r²SCAN run on GeO2 [I-4m2], at 600 K finished: lattice thermal conductivity (a) = 3.1 W/(m K), lattice thermal conductivity (b) = 3.1 W/(m K), lattice thermal conductivity (c) = 7.3 W/(m K)